Compound & Symmetry & System & Method & Wave-like tunneling fraction of the lattice thermal conductivity at 300 K from the Boltzmann transport equation in r2SCAN with the mass of one element altered [%] & Relative weight of four-phonon processes in the scattering of heat-conducting phonons at 300 K after changing the mass of one atomic species (r2SCAN Boltzmann transport) [%] & Mean free path above which phonons carry half of the heat at 300 K (Boltzmann transport equation, r²SCAN, altered mass for one element) [nm] & κ$_L$ along a at 300 K (BTE, r2SCAN, one element's mass modified) [W m⁻¹ K⁻¹] & κ$_L$ along b at 300 K (r2SCAN, phonon BTE, modified mass for one element) [W m⁻¹ K⁻¹] & Lattice thermal conductivity along the c axis at 300 K (BTE, r2SCAN, one element's mass modified) [W m⁻¹ K⁻¹] \\
\hline
B$_2$K$_3$O$_{12}$Ta$_3$ & P$\bar{6}$2m, hexagonal & temperature: 300, mass of: K, mass: 4.0 & Boltzmann equation in r²SCAN, with K's mass set to 4 & 23.00 & 19.0 & 10.2 & 1.45 & 1.45 & 5.53 \\
cubic CdIn$_2$S$_4$ & - & temperature: 300, mass of: Cd, mass: 200.6 & Boltzmann equation in r²SCAN+rVV10, with Cd's mass set to 200.6 & 6.67 & 9.1 & 124.9 & 5.07 & 5.07 & 5.07 \\
La$_2$O$_7$Pd$_2$ & Fd$\bar{3}$m, cubic & temperature: 300, mass of: La, mass: 45.0 & Boltzmann equation in r²SCAN, with La's mass set to 45 & 5.61 & 4.5 & 80.6 & 10.61 & 10.61 & 10.61 \\